Calculations on F6PbZr (Fm-3m) with r²SCAN with spin–orbit coupling yield a valence-band spin-splitting energy of 0.00 meV, a spin-splitting parameter α of the valence band of 0.00 eV Å, a SOC-induced conduction-band spin splitting of 0.00 meV and a linear spin-splitting coefficient of the conduction band of 0.00 eV Å. With r²SCAN with spin–orbit coupling, we obtain for Rb2ThBr4F2 (C2/m) a valence-band spin-splitting energy of 0.00 meV, a spin-splitting parameter α of the valence band of 0.00 eV Å, a SOC-induced conduction-band spin splitting of 0.00 meV and a linear spin-splitting coefficient of the conduction band of 0.00 eV Å.